| Crystal | Space group | System | Theory | Result |
|---|---|---|---|---|
| SnSi5 | P3m1 | +3% biaxial strain in the (0001) plane | GFN1-xTB (tight binding) | energy relative to the unstrained structure 18.28 meV atom⁻¹; half-trace of the in-plane stress tensor (compression negative) 3.887 GPa |
| Ga5N2P3 | Imm2, orthorhombic | - | PET-OMAD-S (machine-learned potential) | mean atomic volume 16.1 Å³ per atom |